Computed values

The (Ga_i–N_O) defect complex in monoclinic gallia (q = +2, 3-coordinate O and 4-coordinate Ga sites, point group C1 (approximately Cs)) was studied in RPBE at r²SCAN's lattice, where its average N–Ga bond length over 2 bonds to the defect N equals 1.832 Å. The (N_O–F_O) defect complex in monoclinic indium gallium zinc oxide (P2/m, no. 10) (row-type Ga/Zn arrangement, net charge: 0, defect symmetry: C1) was studied in PBEsol at r²SCAN's lattice, where its average N–Ga bond length over 2 bonds to the defect N equals 1.886 Å and its d(F–Ga) at the defect equals 1.928 Å.